The reaction [C4H4N]* + Mo(CO)6 → [C4H4N]Mo(CO)5* + CO at a full inhibitor layer of pyrrole (bound by pyrrole → C4H4N* + ½ H2; 4.6 per nm²) on clean Mo(110) surface (simulation cell cross-section 1.54 nm²) was studied in r2SCAN+rVV10, where its reacting Mo-N distance at the transition state equals 3.32 Å and its reacting Mo-C distance at the transition state equals 3.05 Å. The reaction [C2H2N3]* + MoO2Cl2 → Cl* + [C2H2N3]MoO2Cl at a full inhibitor layer of 1,2,4-triazole (bound by triazole + NH2* → C2H2N3* + NH3; 3.4 per nm²) on a-Si<sub>3</sub>N<sub>4</sub> with an areal density of 4.3 per nm² for NH<sub>2</sub> and 4.3 per nm² for NH (simulation cell cross-section 1.16 nm²) was studied in r2SCAN+rVV10 (remark: an unconfirmed saddle; one patch of a glass that a learned potential made; the slab has a lower form), where its reacting Mo-N distance at the transition state equals 3.20 Å, its reacting Cl-Si distance at the transition state equals 2.15 Å, its reacting Mo-Cl distance at the transition state equals 2.67 Å and its reacting N-Si distance at the transition state equals 3.01 Å. The reaction [C6H6N]* + Mo(C6H6)2 → [C6H6N]Mo(C6H6)* + C6H6 at a full inhibitor layer of aniline (bound by aniline → C6H6N* + ½ H2; 4.5 per nm²), less one molecule per cell, on clean TiN(100) (simulation cell cross-section 1.78 nm²) was studied in r2SCAN+rVV10 (remark: an unconfirmed saddle; other bonds change too), where its reacting Mo-N distance at the transition state equals 2.54 Å, its reacting Mo-C distance at the transition state (shortest of 6) equals 2.27 Å and its reacting Mo-C distance at the transition state (longest of 6) equals 2.68 Å.